Calculated properties

tetragonal Cu2AlBS4 (I-4, No. 82), F_S, in the growth environment that most promotes this defect by r2SCAN with HSE06 band edges => E_form at the VBM (q = +1) 0.70 eV, E_form at the VBM (q = -1) 4.91 eV, E_form at the VBM (q = -2) 8.19 eV, E_form at the VBM (q = -3) 11.40 eV
antiperovskite Mg3BiN, V_Mg, in the growth environment that most promotes this defect by r2SCAN with HSE06 band edges => E_form at the VBM (q = +2) 3.12 eV, E_form at the VBM (q = 0) 2.56 eV, E_form at the VBM (q = -1) 2.57 eV, E_form at the VBM (q = -2) 2.60 eV
monoclinic Rb3Ac2BiS6 (C2/m, No. 12), Ni_Bi, in the growth environment that most promotes this defect by r2SCAN+rVV10 with HSE06 band edges => E_form at the VBM (q = +3) 0.76 eV, E_form at the VBM (q = +2) 1.02 eV, E_form at the VBM (q = 0) 2.78 eV, E_form at the VBM (q = -1) 3.61 eV, E_form at the VBM (q = -2) 5.86 eV, E_form at the VBM (q = -3) 9.34 eV
trigonal caesium hexafluorozirconate (P-3m1, No. 164), Er_Zr, in the growth environment that most promotes this defect by r2SCAN with HSE06 band edges (remark: further charges may be stable) => E_form at the VBM (q = 0) 0.47 eV, E_form at the VBM (q = -1) 3.87 eV
cubic MgZn7Se8 (F-43m, No. 216), Zn_Se, at (0.63, 0.63, 0.63), Wyckoff 16e, for the growth condition that minimizes the defect's E_f by r2SCAN with HSE06 band edges => E_form at the VBM (q = +2) -0.07 eV, E_form at the VBM (q = +1) 1.26 eV, E_form at the VBM (q = 0) 2.85 eV, E_form at the VBM (q = -1) 5.05 eV, E_form at the VBM (q = -2) 7.93 eV
tetragonal LaAgOTe (P4/nmm, No. 129), Mg_La, in the growth environment that most promotes this defect by r2SCAN with HSE06 band edges => E_form at the VBM (q = 0) 1.80 eV, E_form at the VBM (q = -1) 1.82 eV
tetragonal Al2BiSb (I-42d, No. 122), C_Sb, in the growth environment that most promotes this defect by r2SCAN+rVV10 with HSE06 band edges => E_form at the VBM (q = 0) 2.16 eV, E_form at the VBM (q = -1) 2.19 eV
triclinic Sr2BiV3O11 (P-1, No. 2), Bi_Sr, 2i site, fractional coordinates 0.15, 0.25, 0.48, growth regime where this defect forms most readily by r2SCAN with HSE06 band edges => E_form at the VBM (q = +3) -4.06 eV
cubic Au3NbTe4 (P-43m, No. 215), V_Au, in the growth environment that most promotes this defect by r2SCAN+rVV10 with HSE06 band edges => E_form at the VBM (q = 0) 0.73 eV, E_form at the VBM (q = -1) 0.79 eV
monoclinic Ag6W3O8(TeO3)4 (C2/c, No. 15), Sb_Te, 8f position, fractional coordinates 0.23, 0.37, 0.65, with the compound's decomposition products as reservoirs by r2SCAN with HSE06 band edges (remark: further charges may be stable) => E_form at the VBM (q = 0) 1.77 eV, E_form at the VBM (q = -1) 2.69 eV
monoclinic AgZnInSe3 (Cm, No. 8), Li_Zn, in the growth environment that most promotes this defect by r2SCAN+rVV10 with HSE06 band edges (remark: further charges may be stable) => E_form at the VBM (q = -1) 0.67 eV
alpha-Ga4GeO8 (C2/m, No. 12), Ga_Ge, in the growth environment that most promotes this defect by r2SCAN with HSE06 band edges (remark: further charges may be stable) => E_form at the VBM (q = +1) 1.77 eV, E_form at the VBM (q = 0) 1.73 eV, E_form at the VBM (q = -1) 3.06 eV
orthorhombic BaLa2O4 (Pnma, No. 62), K_Ba, in the growth environment that most promotes this defect by r2SCAN with HSE06 band edges (remark: further charges may be stable) => E_form at the VBM (q = -1) 1.80 eV
trigonal InSiSe3 (P-31m, No. 162), H_i, in the growth environment that most promotes this defect by r2SCAN+rVV10 with HSE06 band edges => E_form at the VBM (q = +1) 0.31 eV, E_form at the VBM (q = -1) 3.04 eV
BaGeTeO6 (P-6c2), O vacancy, in the growth that favours it most by r2SCAN with HSE06 band edges (remark: further charges may be stable) => E_form at the VBM (q = +2) -2.98 eV, E_form at the VBM (q = +1) -0.82 eV, E_form at the VBM (q = 0) 1.51 eV
Ag2Ti4O9 (C2/m), Cl on O's site, site 4i at 0.48 0 0.14, in equilibrium with the phases into which the crystal would decompose by r2SCAN with HSE06 band edges => E_form at the VBM (q = +1) 0.25 eV, E_form at the VBM (q = 0) 2.61 eV